Simulation summary

## Mo3SnS7Te (space group P3m1), V substituting for Mo (site 1 of 3), 1 in 9
N12 results
density of states within about 0.4 eV of the Fermi level: 0.167 states/eV per atom

## Y$_{2}$ScAu (space group Imm2)
HSE06 results
remark: doubtful: it includes the strain energy of another functional's geometry
formation energy: -0.5 eV/atom

## Pt$_{3}$Ag$_{2}$Cu$_{2}$ (space group C2/m)
PBEsol results
volume: 14 Å³/atom

## (001) MnCoPt$_{2}$Ni$_{2}$ surface (space group P2/m), 19.0 Å thick film
LDA results
work function: 5.4 eV

## tetragonal perovskite strontium hafnium oxide, W$_\text{Hf}$, 1/6 substitution
r2SCAN+D3(BJ)-ATM results
substitution energy: 5.9 eV

## Cd$_{3}$Hg$_{3}$S$_{5}$Se (space group P1), Ga$_\text{Hg}$ (site 1 of 3), 1/9 substitution
HSE06 results
remark: doubtful: it includes the strain energy of another functional's geometry
substitution energy: -0.5 eV

## ordered Cd$_{0.25}$Hg$_{0.75}$Se$_{0.25}$Te$_{0.75}$ (space group R3m), As$_\text{Se}$, 1/4 substitution
r2SCAN results
lattice constant a: 9.135 Å
lattice constant c: 11.19 Å
mean distance from the doped site to its 4 nearest neighbours: 2.580 Å
change in volume per atom: -0.532 %

## Pb2CdS3 (space group Immm), (001) surface, 18.2 Å film
HSEsol results
calculated smallest direct gap: 1.421 eV

## MnBeSe$_{2}$ (space group P$\bar{4}$m2)
HSE03 results
calculated band gap: 1.8 eV

## MgPdGa (space group Pnma)
MACE-MPA-0 (machine-learned potential) results
remark: doubtful: it relaxed to a cell whose proportions differ from the given one's by over 8%
formation energy: -0.6 eV/atom

## SrNiSi (space group P213), (110) surface, 8.8 Å film
HSEsol results
calculated band gap: 0.0 eV

## As4Se3 (space group R-3m), S substituting for Se (6-fold site), 1 in 21
r2SCAN+D3(BJ) results
lattice constant a: 3.738 Å
lattice constant c: 39.61 Å
mean distance from the doped site to its 6 nearest neighbours: 2.730 Å
change in volume per atom: -0.322 %

## (10$\bar{1}$0) Cd$_{3}$S$_{2}$Se surface (space group P6$_{3}$mc), 10.9 Å thick film
HSE06 results
calculated band gap: 2.2 eV

## ordered IrIn$_{0.5}$Ga$_{0.5}$ (space group P4/mmm)
HSE06 results
density of states within about 0.2 eV of the Fermi level: 0.254 states/eV per atom
mean Fermi velocity: 9.346 10⁵ m/s

## FeNiTe (space group P$\bar{3}$m1)
r2SCAN+rVV10 results
elastic constant C13: 17.28 GPa
elastic constant C33: 50.36 GPa
elastic constant C44: 16.63 GPa
orbital moment of the most magnetic element: 0.053 μB
Poisson's ratio (Hill average): 0.286

## CaCr$_{2}$HfO$_{6}$ (space group R3), Mn$_\text{Cr}$ (site 1 of 2), 1/8 substitution
HSE06 results
remark: doubtful
calculated widest gap near the Fermi level: 2.470 eV